{"formula": "Re_6 on single-layer MoTe2", "case": "lowest form found, unreacted with the surface", "xc": "rev-vdW-DF2", "remark": "the same calculation in r2SCAN+rVV10 missed its lab check; an atom lies within the surface; includes the cost of raising sunken adatoms to the surface; rests on an intact structure that is metastable against reacting with the surface", "binding energy per atom against isolated adatoms (positive if bound) [eV]": 0.27, "energy to detach one atom as an isolated adatom [eV]": 2.04}
{"formula": "gas-phase protolysis transition state [TaBr5···CH3CH(CH3)OH]‡ leading to Ta(CH3CH(CH3)O)Br4 + HBr", "case": "singlet path", "xc": "ωB97X-D3(BJ)", "Ta-Br distance (breaking bond) [Å]": 2.84, "Ta-Br Mayer bond order (breaking bond)": 0.49, "H-O distance (breaking bond) [Å]": 1.43, "H-O Mayer bond order (breaking bond)": 0.19, "Ta-O distance (forming bond) [Å]": 1.96, "Ta-O Mayer bond order (forming bond)": 0.91}